At the rev-vdW-DF2//r2SCAN+rVV10 level, the reaction RuCpEt(CO)2 → Ru(C5H5)Et(CO)* + CO (RuCpEt(CO)2 = dicarbonyl(cyclopentadienyl)(ethyl)ruthenium) on native cobalt oxide, modelled as wurtzite CoO(0001) with 5.7 bridging OH/nm² (1.40 nm² supercell) (remark: not checked against measurements; this method nearly closes the oxide's gap) shows a reaction energy from the separated reactants to the adsorbed products of 0.35 eV. According to optB88-vdW//r2SCAN+rVV10, the reaction [C2H5S]* + MoCl5 → Cl* + [C2H5S]MoCl4* at a full inhibitor layer of ethanethiol (bound by EtSH → C2H5S* + ½ H2; 5.0 per nm²) on clean TiN(100) (1.78 nm² supercell) (remark: not checked against measurements; other bonds change too) has a ΔE_r for non-interacting reactants going to non-interacting products of -0.12 eV. At the rev-vdW-DF2//r2SCAN+rVV10 level, the reaction Hf(MeCp)2Me2 → Hf(MeCp)Me2* + MeCp* (Hf(MeCp)2Me2 = dimethylbis(methylcyclopentadienyl)hafnium) at a full inhibitor layer of aniline (bound by aniline → C6H6N* + ½ H2; 1.9 per nm²) on bare (0001) face of ruthenium (1.57 nm² supercell) (remark: not checked against measurements; other bonds change too) shows a reaction energy from the separated reactants to the adsorbed products of 0.14 eV. At the optB88-vdW//r2SCAN+rVV10 level, the reaction Hf(NEtMe)4 → C12H31HfN4* + H* (by C-H scission, on the surface's metal atoms; Hf(NEtMe)4 = tetrakis(ethylmethylamido)hafnium) on O-precovered Mo(110) (θ = 0.5 ML, threefold hollows, 2×1 structure) (1.12 nm² supercell) (remark: not checked against measurements; other bonds change too) shows a reaction energy from the separated reactants to the adsorbed products of -2.72 eV.